Calculated properties

formula & system & functional & remark & infrared intensity (per cell, field normal to the surface) [km/mol] \\
\hline
α-cristobalite SiO2(101) with 4.9 single silanols per nm² & band of the Mo-O stretch of OH bonded to Mo (mixed with the motion of the slab's own bonds; one mode per cell) at the reacting site after the step O-MoCl3(OH)* + H2O → O-MoCl2(OH)2* + HCl (earlier: MoCl5 binds at O-H and loses Cl as HCl, then H2O replaces the grafted group's Cl with OH, releasing HCl), 1.6 nm² cell & r2SCAN+rVV10 & not checked against measurements; the product may have lower forms; less sure, as it couples to atoms that were held & 3.5 \\